Simulation summary

- magnesium lanthanum platinum germanide (MgLaPtGe₂) (I4̄m2), neutral lanthanum monovacancy, 25-atom cell, from the pure elements: r²SCAN formation energy 4.46 eV
- magnesium rhodium germanide (Mg₄Rh₅Ge) (P4/mmm), (110)-oriented surface, 8.6 Å film: GGA-PBEsol calculated band gap 0.00 eV
- mercury zinc oxide (HgZnO₂) (I4̄2d), (110)-oriented surface, 7.0 Å film: GGA-PBEsol electron affinity 4.87 eV
- α-WP₂, aluminum at the tungsten position, 1 in 12: GGA-PBEsol density of states within about 0.4 eV of the Fermi level 0.305 states/eV per atom
- niobium tin sulfide (Nb₃SnS₆) (P6₃22), neutral niobium self-interstitial, 40-atom cell: AM05 density of states within about 0.4 eV of the Fermi level 0.314 states/eV per atom
- Pb₄SnSeTe₄ (110) surface (I4mm), 12.7 Å film: HSE surface energy 0.08 J/m²
- Zn2OS (I-42d), (110) surface, 5.2 Å film: HSE12 electron affinity 3.43 eV
- barium calcium germanide (BaCa₃Ge₂) (Pmc2₁), (010)-oriented surface, 9.0 Å film: HISS+SOC ionization potential 2.88 eV
- tantalum molybdenum tungsten boride (TaMoW₂B₂) (Cmmm): PET-OMat-S (machine-learned potential) transverse speed of sound in a polycrystal 3.268 km/s, elastic Debye temperature 463.5 K
- aluminum molybdenum oxide (Al₂MoO₆) (P4₂/mnm), (001)-oriented surface, 8.6 Å film: HSE ionization potential 6.26 eV
- Cd3ZnSn2O8 (Imm2), neutral Zn-on-Cd antisite (4-fold site), 28-atom cell, from the pure elements: vdW-DF2 (remark: doubtful: it includes the strain energy of another functional's geometry) formation energy -1.21 eV
- tetragonal YC₂, tungsten at the yttrium position, 1 in 16: HSE density of states within about 0.4 eV of the Fermi level 0.208 states/eV per atom
- YPd2Au8 (C2/m): r²SCAN shortest distance between two atoms 2.836 Å
- Ag2HgGeS2Se2 (C2), neutral Se-on-S antisite, 32-atom cell: r2SCANh calculated widest gap near the Fermi level 0.800 eV, calculated gap between filled and empty levels 0.800 eV
- DyAgSi (P-62m): HSE12s calculated band gap 0.00 eV
- MnP-type WP (110) surface, 7.0 Å film: r²SCAN mean distance to the nearest neighbour 2.369 Å, distance between the film's outermost nuclei 6.858 Å, shortest distance between two atoms 2.298 Å
- Sc-Pd-In compound Sc₄PdIn₃ (P4/mmm): GGA-PBEsol density of states within about 0.4 eV of the Fermi level 0.769 states/eV per atom, shear modulus (Hill average) 32.46 GPa, Young's modulus (Hill average) 85.92 GPa, elastic constant C11 109.5 GPa, elastic constant C12 58.61 GPa, elastic constant C13 75.39 GPa
- CoPS (010) surface (P2₁/c), 13.4 Å film: DFT-LDA (remark: doubtful: it includes the strain energy of another functional's geometry) surface energy 1.84 J/m²
- La2Au (Pnma), (001) surface, 9.4 Å film: HSE (remark: doubtful: it includes the strain energy of another functional's geometry) surface energy 0.82 J/m²
- Sc-Ta-Al compound ScTa₂Al₄ (I4/mmm), hafnium at the tantalum position, 1 in 8: GGA-PBEsol substitution energy 0.10 eV
- rubidium cobalt oxide (Rb₅Co₂O₄) (P1̄), iridium at the cobalt position (3-fold site), 1 in 8: GGA-PBEsol net spin moment of the cell 18 μB, largest spin moment on one atom 2.137 μB
- B₃N₂P (C222), neutral nitrogen monovacancy (site 1 of 3), 72-atom cell: GGA-PBEsol net spin moment of the cell 0.999 μB, largest spin moment on one atom 0.069 μB
- NbW2S4Te2 (Cm), sheet, 2 layers: HSE calculated band gap 0.00 eV
- scandium manganese lead silicide (Sc₄Mn₄Pb₃Si) (I4mm): HSE volume 21.2 Å³ per atom